DFT results

CoSi2 (Fm-3m, #225), freestanding 1.2-nm-diameter nanowire oriented along the [100] direction, 48 atoms per unit cell, composition Co16Si32, T = 300 K, transport along the wire axis / PBEsol on rescaled r²SCAN geometries (remark: not checked against measurements; functionals differ widely on its moments; its moments gain little, and may vanish with more k-points) / G_ball 4.18 G₀ / area-normalized ballistic conductance 0.287 ×10¹⁵ S/m² / ratio of ballistic conductance per cross-sectional area to that of the bulk 0.356 / relative conductivity σ/σ_bulk (constant-τ approximation, same τ for both) 0.118
sapphire (Al2O3), O vacancy, overall spin moment 1 μB when the defect charge is +1, 0 μB when it is 0 / HISS (remark: such values missed their lab check) / vertical photoluminescence energy for electron capture at charge +1 2.92 eV / E_opt (vertical), electron photoionization to the conduction band from charge 0 6.41 eV / vertical transition energy for radiative hole capture, initial charge state 0 3.03 eV / vertical optical ionization energy, hole to the valence band, initial charge state +1 6.53 eV
trigonal YOF, Y-site Mo / r²SCAN with HSE06 band edges (remark: less sure for a partly filled d or f shell; a charge may not be stable; the carriers may be the host's own; the host's gap may be too narrow) / (2-/3-) charge transition level above the VBM 6.61 eV / (2-/3-) charge transition level below the CBM 0.03 eV
gas-phase reaction AuMe(PF3) → AuMe + PF3 / PBE0-D3(BJ) / Au-P bond length to the leaving ligand in the reactant 2.222 Å / total bond order to the leaving ligand (Wiberg-Mayer analysis) 0.59 / inverse compliance constant of the breaking bond 199 N/m / total Bader charge of the departing ligand in the reactant complex 0.20 e / electronic dissociation energy to frozen fragments 154 kJ/mol
amorphous indium gallium zinc oxide with an atomic ratio of In:Ga:Zn = 2:1:1, In atom (bonded to 5 O and 1 H; to 6 O without the defect; 2.29 Å from the defect) at an O vacancy holding one H (charge +1; as H on metal; the missing O was bonded to 3 In and 1 Zn; nearest metals In at 1.9 Å, In at 2.2 Å, In at 2.3 Å, Ga at 3.5 Å and Zn at 3.5 Å) / r²SCAN (remark: such values missed their lab check, which had only other elements; a learned potential made the glass; includes a lasting rearrangement of the glass) / C_Q(¹¹⁵In) 281 MHz / quadrupolar asymmetry 0.58
the aqueous reaction HCl + Al(OH)2(OAlF(OH)(H2O))(H2O) → AlFCl(OH)(H2O) + Al(OH)3(H2O), undissociated molecules at 1 mol/L in pure water, no explicit solvent / ωB97M-V/C-PCM//B3LYP-D4 (remark: checked against only a few measurements) / free-energy change ΔG from reactants to products at 25 °C 15.3 kJ/mol
decomposition of RuF4* to RuF3* + F* over aluminum-terminated RuAl(100) with preadsorbed iodine (4.7 atoms/nm²), lateral cell area: 1.07 nm² / rev-vdW-DF2 (remark: this method puts whole depositions too far uphill) / reaction energy E_rxn, non-interacting separate adsorbates -0.90 eV
conversion of [TaO(OH)3(H2O)2] to [Ta(O2)(OH)3(H2O)2] in water with uptake of H2O2 and release of H2O, ligand, in any protonation state: peroxide / ωB97M-V/SMD//B3LYP-D4 with 12 explicit outer waters plus a DLPNO-CCSD(T) correction found without them (remark: not checked against measurements, and ωB97M-V/SMD's mean absolute error on binding constants is 1.8 log units) / log10(Keq) at T = 25 °C 2.6